Task: estimate the rev-vdW-DF2 result for the H2O + Cl → HCl + OH reaction with all species adsorbed on Co/Si-terminated CoSi2(110) (remark: not checked against measurements).
Answer: reaction energy with each species adsorbed separately 0.31 eV

Q: What does hybrid DFT (HSE06) give for Sn on Ga's site near the interface of amorphous HfO2 on amorphous InGa3Zn2O8 (6.3 Å into the amorphous InGa3Zn2O8 from interface 1) (remark: one site in one model; shallow levels aren't counted)?
A: The q for E_VBM ≤ E_F ≤ E_CBM in a-InGa3Zn2O8 is 1 e.